* AlC$_{2}$P in I$\bar{4}$2d, No. 122: r2SCAN ρ 3.24 g/cm3, energy relative to the most stable decomposition products 230 meV atom⁻¹, atomization energy per atom 5.69 eV atom⁻¹
* BeO in P63mc, temperature: 300, grain: 20: r2SCAN κ$_{L}$,c(300 K) from DFT (r2SCAN) + phonon BTE 257.55 W m⁻¹ K⁻¹ [experimental value: BeO (beryllia, P63mc): thermal conductivity 260 W/(m K) (298 K)]
* Y2Zr3Rh2 in C2/c: r2SCAN formation energy per atom -0.47 eV atom⁻¹
* BrClLiNa in R3m, No. 160: r2SCAN ρ 2.21 g/cm3, energy relative to the most stable decomposition products 74 meV atom⁻¹, atomization energy per atom 3.18 eV atom⁻¹
* Li$_{2}$O$_{3}$Ti$_{2}$ in R$\bar{3}$m, No. 166: r2SCAN ρ 4.30 g/cm3, energy relative to the most stable decomposition products 142 meV atom⁻¹, atomization energy per atom 5.36 eV atom⁻¹
* GeSc$_{2}$Te in R$\bar{3}$m, No. 166: r²SCAN, from the Fermi surface average Drude plasma frequency 2.18 eV
* GaLu$_{3}$Se$_{2}$ in I4/mmm, No. 139: r2SCAN electron-phonon resistivity at 300 K 32.9 μΩ cm
* InO$_{4}$W in P$\bar{3}$m1, No. 164, element: O: HSE06, with a core hole and no reference mean E$_{B}$(O 1s) from core-hole HSE06 527.99 eV
* Li$_{2}$O$_{10}$Sr$_{4}$ in C2/m, No. 12: r²SCANh, of the electrons alone, at long wavelengths birefringence Δn 0.110, refractive index 1.703
* Pd$_{16}$S$_{7}$ in I$\bar{4}$3m, No. 217: r2SCAN ⟨ε$_{2}$^inter⟩ (λ = 800–2500 nm) 33.2, spectrally averaged (700–1350 nm) volume-normalised absorption of a small nanosphere in water 5.8 μm² per μm³, spectrally averaged (400–700 nm) volume-normalised absorption of a small nanosphere in water 18.2 μm² per μm³
* MnFeCo4GaSi in P4/mmm: PBEsol phonon-limited resistivity along the most conductive direction at 300 K 10.15 μΩ cm, average current spin polarisation with electron–phonon scattering alone 80 %, absolute value of the average spin polarisation of the phonon-limited current 80 %, phonon-limited current spin polarization P, maximized over direction 81 %
* ullmannite-type BiIrTe, temperature: 600, bands: hse06, carriers: holes, doping: 19: strained cells' stresses (r²SCAN+rVV10) longitudinal elastic modulus (AMSET input) 228 GPa